DFT results

Compound; System; Method; Remark; Result
elementary step *CH₃CH₂CH → *CH₃CH₂C + *H on tetragonal-phase MoSi₂(110) with mixed Mo/Si termination; -; harmonic transition-state theory on optB88-vdW//rev-vdW-DF2; the same calculation in rev-vdW-DF2 missed its lab check on barriers; "200 °C forward rate constant, log10(k/s⁻¹) 12.3; 300 °C forward rate constant, log10(k/s⁻¹) 12.5; 400 °C forward rate constant, log10(k/s⁻¹) 12.7; log₁₀(k_−1/s⁻¹), reverse step, per site with θ = 1 for each reacting adsorbate, T = 300 °C 6.9"
the reaction WO2Cl2* → WO2Cl* + Cl* on Si-terminated tetragonal WSi2(112) precovered with 4.0 N(CH3)2 per nm²; 1.24 nm² cell; harmonic transition-state theory on r²SCAN+rVV10//rev-vdW-DF2; "the same calculation in rev-vdW-DF2 missed its lab check on clean surfaces' barriers; the surface itself rearranges; the layer rearranges into a higher form than its reference, and a lower one may exist; the saddle has no imaginary mode on a rigid slab; may be too fast, as any rise to the separated fragments isn't counted"; "200 °C forward rate constant, log10(k/s⁻¹) 4.0; 300 °C forward rate constant, log10(k/s⁻¹) 5.5; 400 °C forward rate constant, log10(k/s⁻¹) 6.5"
the reaction Al(CH3CH(CH2)CH3)F* → Al(CH3CH(CH2)CH3)* + F* on Al-terminated D023-ZrAl3(110); -; harmonic transition-state theory on r²SCAN+rVV10//rev-vdW-DF2; the same calculation in rev-vdW-DF2 missed its lab check on barriers; "200 °C forward rate constant, log10(k/s⁻¹) 8.3; 300 °C forward rate constant, log10(k/s⁻¹) 9.1; 400 °C forward rate constant, log10(k/s⁻¹) 9.7; log₁₀(k_−1/s⁻¹), reverse step, per site with θ = 1 for each reacting adsorbate, T = 300 °C 10.8"
reaction MoCp2Cl2* → MoCpCl2* + (Cp)* on Mo(110) precovered with 3.4 C2H5 per nm²; 1.75 nm² surface supercell; harmonic transition-state theory on rev-vdW-DF2; "this method missed its lab check on clean surfaces' barriers; an adsorbed state may be short-lived; it may split as it lands; only an estimate, as no saddle converged; may be too fast, as any rise to the separated fragments isn't counted"; "200 °C forward rate constant, log10(k/s⁻¹) 4.3; 300 °C forward rate constant, log10(k/s⁻¹) 6.0; 400 °C forward rate constant, log10(k/s⁻¹) 7.2"
the reaction Ni(acac)2* → Ni(CH3C(O)CC(CH3)O)(acac)* + H* on Al/Ni-terminated NiAl(110) precovered with 3.0 C2H5 per nm²; 1.64 nm² cell, acac: acetylacetonate; harmonic transition-state theory on r²SCAN+rVV10//rev-vdW-DF2; "the same calculation in rev-vdW-DF2 missed its lab check on clean surfaces' barriers; may be too fast, as any rise to the separated fragments isn't counted"; "200 °C forward rate constant, log10(k/s⁻¹) -12.1; 300 °C forward rate constant, log10(k/s⁻¹) -8.0; 400 °C forward rate constant, log10(k/s⁻¹) -5.2"
the reaction HCOOH* → HCOO* + H* on Ru(0001) precovered with 9.8 O per nm²; 1.02 nm² cell; harmonic transition-state theory on RPBE//rev-vdW-DF2; -; "200 °C forward rate constant, log10(k/s⁻¹) 5.6; 300 °C forward rate constant, log10(k/s⁻¹) 6.8; 400 °C forward rate constant, log10(k/s⁻¹) 7.6; log₁₀(k_−1/s⁻¹), reverse step, per site with θ = 1 for each reacting adsorbate, T = 300 °C 5.7"
reaction Al(CH3)2Cl* → Al(CH3)2* + Cl* on Al-terminated θ-CuAl2(001) precovered with 2.2 hfac per nm²; 1.83 nm² cell, hfac: hexafluoroacetylacetonate; harmonic transition-state theory on r²SCAN+rVV10//rev-vdW-DF2; "the same calculation in rev-vdW-DF2 missed its lab check on clean surfaces' barriers; the layer rearranges into a lower form than its reference; the layer has a lower arrangement that the search missed; the surface itself rearranges; counts from the reactant's rearranged layer; the top may be too high, as its layer is in a higher form than the reactant's; the search may have missed a lower arrangement of the layer; may be too fast, as any rise to the separated fragments isn't counted"; "200 °C forward rate constant, log10(k/s⁻¹) 7.7; 300 °C forward rate constant, log10(k/s⁻¹) 8.6; 400 °C forward rate constant, log10(k/s⁻¹) 9.2"
reaction Rh(hfac)(CO)2* → Rh(hfac)(CO)* + CO* on Rh(211) precovered with 5.6 CO per nm²; 1.78 nm² cell, hfac: hexafluoroacetylacetonate; harmonic transition-state theory on r²SCAN+rVV10//rev-vdW-DF2; "the same calculation in rev-vdW-DF2 missed its lab check on clean surfaces' barriers; the slab's lower magnetic state isn't used; may be too fast, as any rise to the separated fragments isn't counted"; "200 °C forward rate constant, log10(k/s⁻¹) 12.7; 300 °C forward rate constant, log10(k/s⁻¹) 12.7; 400 °C forward rate constant, log10(k/s⁻¹) 12.8; log10 of the unblocked reaction probability per gas-surface encounter at 300 °C (no blocking by the layer) 0.0"